Simulation summary

Al3 Ni2 [P3̄m1], nickel on the aluminum site, Wyckoff site with 2 equivalent positions per conventional cell, oriented site-symmetry symbol 3m. | r2SCAN + dilute-defect thermodynamics with r2SCAN vibrations (remark: not checked against measurements) | log₁₀ of the thermal-equilibrium defect concentration per lattice site at 400 °C at exact stoichiometry -18.4 | log10 of the equilibrium defect concentration per lattice site at 400 °C with 0.2 at.% excess Al -20.3 | log10 of the equilibrium defect concentration per lattice site at 400 °C with 0.2 at.% excess Ni -15.5
Ni at the bcc Mo Σ19(116)[11̄0] STGB, solute coverage 1.63 atoms/nm² | r²SCAN (remark: this method missed its lab check) | strongest-binding-site segregation energy, relative to the most stable site in bulk Mo (negative if bound) -1.76 eV
monoclinic HfO₂, substitutional carbon impurity at the oxygen site, threefold-coordinated O site, -2 charge state, free-carrier scattering neglected, defect concentration 1×10²⁰ cm⁻³ | HSE06 (partly with r2SCAN force constants) + T-matrix and Boltzmann transport (remark: the same calculation in r2SCAN missed its lab check on dopants that give free carriers; the defect's scattering is probably a little low; the host's anharmonic force constants fit less well than usual) | average phonon-defect scattering rate at 1.5 THz due to force-constant changes only 3.6 ns⁻¹ | average phonon-defect scattering rate at 2 THz due to force-constant changes only 19 ns⁻¹ | average phonon-defect scattering rate at 3 THz due to force-constant changes only 71 ns⁻¹ | average phonon-defect scattering rate at 4 THz due to force-constant changes only 56 ns⁻¹ | average phonon-defect scattering rate at 6 THz due to force-constant changes only 67 ns⁻¹ | average phonon-defect scattering rate at 8 THz due to force-constant changes only 88 ns⁻¹
OH on fluorinated anatase-phase TiO₂(101) with terminal and bridging F densities of 5.2 and 5.2 nm⁻², molecular adsorbate, areal density 0.86 nm⁻² | ωB97M-V//r2SCAN+rVV10 (remark: not checked against measurements) | electronic adsorption energy ΔE_ads, exothermic negative -0.04 eV
Re + NH₂ dissociation channel of the isolated Re(NH₂) molecule | B2GP-PLYP-D3(BJ)//ωB97X-D3(BJ) (remark: not checked against measurements) | bond dissociation energy at 0 K 2.66 eV
Σ5 (310)[001] symmetric tilt coincidence-site-lattice boundary in CsCl-type RhAl with Co occupying the Rh site, one solute per 0.84 nm² of boundary area | PBEsol (remark: not checked against measurements) | Rice-Wang ΔW_sep per solute, most favorable free-surface site on either side of the fracture (< 0 embrittling) 0.02 eV
amorphous multicomponent oxide with In, Ga and Zn cations in a mole ratio of 4:1:1, In atom (with a share of the trapped electrons; neighbours O at 2.21, 2.28, 2.32, 2.33 and 2.36 Å; nearest metal Ga at 3.23 Å; 1.97 Å from the defect) at an O vacancy (charge 0; the missing O was bonded to 3 In and 1 Zn; nearest metals In at 1.9 Å, In at 2.0 Å, In at 2.4 Å, Zn at 2.7 Å and Ga at 3.6 Å) | HSE06 ΔSCF on r2SCAN geometries (remark: not checked against measurements; a learned potential made the glass; it may ionize in a larger cell) | In 3d chemical shift in binding energy, referenced to the average of all In sites in the defect-free film -0.57 eV
Ni1 Si1 [Pnma], nickel vacancy | PBEsol + defect scattering theory (remark: not checked against measurements) | Δρ_0,avg/c in the dilute limit 10.7 μΩ cm per at.%
aqueous conversion of [Fe(C2H8NO)2(OH)2(H2O)2]³⁺ (octahedral, sextet, ligand bound by 2 alcohol OH, protonated at amine N ×2 and coordinated alcohol O ×2) to [Fe(C2H7NO)2(H2O)3]³⁺ (octahedral, sextet, ligand bound by 1 alcohol O, 1 alcohol OH and 1 amine N, protonated at amine N and coordinated alcohol O), balanced by liquid water; ligand, in any protonation state: ethanolamine | LC-ωPBE-D3(BJ)/SMD//B3LYP-D4 with no outer waters (remark: not checked against measurements) | ΔG°(25 °C) -4.6 kJ mol⁻¹
Ga1 N1, nitrogen self-interstitial, charge 0, Cs symmetry, local vibrational mode: the highest of 4, mainly a stretch of N-N | RPBE at r2SCAN's lattice | harmonic frequency ω 1245 1/cm
non-crystalline In-Ga oxide of metal composition In:Ga = 1:1, O atom (bonded to 2 In and 1 Ga; 2.93 Å from the defect) at an O vacancy holding two H (charge 0; as two H on metals; the missing O was bonded to 1 In and 2 Ga; nearest metals Ga at 1.9 Å, Ga at 2.0 Å, In at 2.2 Å, In at 3.2 Å and Ga at 3.2 Å) | r²SCAN (remark: such values missed their lab check; a learned potential made the glass; the sign means little, as η is near 1) | C_Q(¹⁷O) 5.82 MHz | asymmetry η_Q of the quadrupole coupling tensor 0.92
trisilylamine adsorbed on a free sheet of graphene, molecular adsorbate, areal density 0.77 nm⁻² | r2SCAN+rVV10 | deformation energy of the surface 0.00 eV | deformation energy of the adsorbate 0.05 eV | interaction energy of the deformed adsorbate and surface -0.55 eV | E_ads,nl (nonlocal dispersion part of the adsorption energy) -0.34 eV
amorphous In-Ga-Zn oxide (In:Ga:Zn = 3:2:1), interstitial H (charge 0; as H on metal; nearest metals Ga at 1.9 Å, In at 2.4 Å, In at 2.5 Å, In at 2.6 Å and Ga at 2.9 Å) | LAK on r2SCAN geometries (remark: not checked against measurements; a learned potential made the glass; this form is never the stable one in HSE06) | standard deviation σ of the entire In, Ga and H hyperfine pattern in ESR 28.0 mT | residual In, Ga and H hyperfine-induced ESR width without the dominant nucleus (SD of the full spectrum about its centre) 20.9 mT | participation ratio (PR) of the spin density as a fraction of a roughly 170-atom cell 0.029
gaseous BOF⁻, doublet, anion of: fluorooxoboron | ωB97X-D3(BJ) (remark: the ion is at best metastable) | ω_harm (mode 1 of 3, numbered by increasing wavenumber) 480 1/cm | ω_harm (mode 2 of 3, numbered by increasing wavenumber) 838 1/cm | ω_harm (mode 3 of 3, numbered by increasing wavenumber) 1661 1/cm
InGaZnO₄ (amorphous, low density, 4.75 g/cm³), Ga atom (bonded to 4 O; 3.60 Å from the defect) at interstitial H (charge -1; as H on metal; nearest metals Ga at 1.6 Å, In at 2.3 Å, Zn at 2.7 Å, Ga at 3.0 Å and Ga at 3.0 Å) | HSE06 on r2SCAN geometries (remark: such values missed their lab check; a learned potential made the glass; usually not the lowest form at this charge; includes a lasting rearrangement of the glass; the sign means little, as η is near 1) | ⁷¹Ga NMR quadrupolar coupling parameter C_Q 15.2 MHz
A7 P [R3̄m], cell and coordinates from the r²SCAN meta-GGA | LAK (remark: without dispersion, so weakly bound layers or chains may lie too far apart) | ⟨v_F⟩ 8.87 ×10⁵ m/s